Calculated properties

bare CoSi2(111), ending in a Si-Co-Si trilayer, Cl atom (bonded to W) of intact adsorbed WOCl4, coverage 0.91 per nm² by r2SCAN on r2SCAN+rVV10 geometries (remark: partly dissociated, with a bond stretched by over 18%; at best metastable, as a reacted form is lower) → ground-state Bader charge of Cl -0.50 e
α-cristobalite SiO2 (101) with silanol number α_OH = 4.9 nm⁻² (single silanols), Cl atom (bonded to Mo; accepting an H bond from O; one of 4 alike) of intact adsorbed MoCl5, coverage 0.61 per nm² by r2SCAN on r2SCAN+rVV10 geometries → ground-state Bader charge of Cl -0.45 e, final-state Bader charge of Cl, including the core-hole charge 0.09 e, Bader electrons gained by the adsorbate upon core-hole creation (overestimates the charge transfer) 0.10, difference between the highest and lowest initial-state Cl 2p3/2 shifts of like atoms 0.44 eV
bare (110)-oriented tantalum surface, Cl atom (bonded to 3 Ta of the surface; one of 2 alike) of reacted BCl3 (split into BCl (on Ta) and 2 × Cl (on Ta)), coverage 0.81 per nm² by r2SCAN on r2SCAN+rVV10 geometries (remark: other products may be lower) → ground-state Bader charge of Cl -0.70 e, final-state Bader charge of Cl, including the core-hole charge -0.15 e, Bader electrons gained by the adsorbate upon core-hole creation (overestimates the charge transfer) 0.50, difference between the highest and lowest initial-state Cl 2p3/2 shifts of like atoms 0.11 eV
hydroxylated α-Al2O3(0001), with 5.1 terminal OH and 5.1 bridging OH per nm², Cl atom (no bond to the surface; accepting 3 H bonds from O) of reacted HCl (split into Cl (with no bond to the surface) and H (on O)), coverage 0.73 per nm² by r2SCAN on r2SCAN+rVV10 geometries (remark: other products may be lower) → ground-state Bader charge of Cl -0.71 e, final-state Bader charge of Cl, including the core-hole charge 0.07 e, Bader electrons gained by the adsorbate upon core-hole creation (overestimates the charge transfer) 0.22
HfB2 [P6/mmm], Cl trapped at a vacancy of B, Cl next to 1 B by DFT (r2SCAN) → QTAIM atomic charge q(Cl) -1.15 e, QTAIM atomic basin volume of Cl 13.6 Å³
hydroxylated hexagonal La2O3(0001) (10.0 OH/nm²), Cl atom (bonded to Hf, and to 2 La of the surface) of intact adsorbed HfCl4, coverage 0.83 per nm² by r2SCAN on r2SCAN+rVV10 geometries (remark: one of several forms of this termination; the surface is metastable, as it has a lower form; a bond of the surface opens; a little less sure, as it converged slowly) → final-state Bader charge of Cl, including the core-hole charge 0.00 e, Bader electrons gained by the adsorbate upon core-hole creation (overestimates the charge transfer) 0.17
bare (111)-oriented gold surface, Cl atom (in Cl4Mo; bonded to Mo, and to Au of the surface; one of 2 alike) of the adsorbed product of the step MoCl5 → MoCl4* + Cl*, coverage 0.86 per nm² by r2SCAN on r2SCAN+rVV10 geometries (remark: the real surface's full reconstruction is left out; the product may have lower forms) → ground-state Bader charge of Cl -0.50 e, final-state Bader charge of Cl, including the core-hole charge 0.01 e, Bader electrons gained by the adsorbate upon core-hole creation (overestimates the charge transfer) 0.63
hydroxylated (0001) slab of wurtzite ZnO (bridging OH: 5.6 nm⁻²), Cl atom (in Cl5Si2; bonded to Si; one of 5 alike) of reacted Si2Cl6 (split into Cl5Si2 (on O) and Cl (on Zn)), coverage 0.92 per nm² by r2SCAN on r2SCAN+rVV10 geometries (remark: the slab has an unscreened polarization field; other products may be lower) → ground-state Bader charge of Cl -0.73 e, final-state Bader charge of Cl, including the core-hole charge 0.03 e, Bader electrons gained by the adsorbate upon core-hole creation (overestimates the charge transfer) 0.16, difference between the highest and lowest initial-state Cl 2p3/2 shifts of like atoms 0.62 eV
bare (10-10) face of GaN, Cl atom (in Cl3Si; bonded to Si; one of 2 alike) of reacted SiCl4 (split into Cl3Si (on Ga and N) and Cl (on Ga)), coverage 1.01 per nm² by r2SCAN on r2SCAN+rVV10 geometries (remark: other products may be lower) → ground-state Bader charge of Cl -0.73 e, final-state Bader charge of Cl, including the core-hole charge 0.02 e, Bader electrons gained by the adsorbate upon core-hole creation (overestimates the charge transfer) 0.19
aminated monoclinic HfO2(001), with 3.8 bridging NH2 and 3.8 bridging OH per nm², Cl atom (bonded to Mo) of intact adsorbed MoO2Cl2, coverage 0.95 per nm² by r2SCAN on r2SCAN+rVV10 geometries (remark: the surface is metastable, as it has a lower form) → ground-state Bader charge of Cl -0.51 e, final-state Bader charge of Cl, including the core-hole charge 0.12 e, Bader electrons gained by the adsorbate upon core-hole creation (overestimates the charge transfer) 0.23